Computed values

- (111) BaP8 surface [P-1, No. 2]: r2SCAN specific surface energy 0.56 J m-2
- BiInO2 [P63/mmc], (20-21) surface: r2SCAN specific surface energy 0.83 J m-2
- (312) ordered Hg0.2Cd0.8Te surface [I-4, No. 82]: r2SCAN+rVV10 specific surface energy 0.35 J m-2
- Ca2Pd2Ge [Fdd2], (110) surface: r2SCAN specific surface energy 1.05 J m-2
- Li2CrO4 (lithium chromate) [Pmn21, No. 31], (110) surface, treated as non-magnetic: r2SCAN specific surface energy 0.30 J m-2
- LaAsP4 [P21/m], (120) surface: r2SCAN specific surface energy 0.72 J m-2
- (110) K2SnBi surface [Pbcm, No. 57]: r2SCAN specific surface energy 0.27 J m-2
- Sr2As2O7 (strontium pyroarsenate) [C2/m, No. 12], (11-1) surface: r2SCAN (remark: perhaps lowered by a distortion) specific surface energy 0.63 J m-2
- Ca2RuGe2 [C2/m], (20-1) surface: r2SCAN specific surface energy 0.59 J m-2
- Sc2C (discandium carbide) [P-3m1, No. 164], (01-13) surface: r2SCAN specific surface energy 1.20 J m-2
- (010) CsErCdTe3 surface [Cmcm, No. 63]: r2SCAN (remark: may be polar) specific surface energy 0.55 J m-2
- (100) As16S17 surface [P1, No. 1]: r2SCAN+rVV10 specific surface energy 0.15 J m-2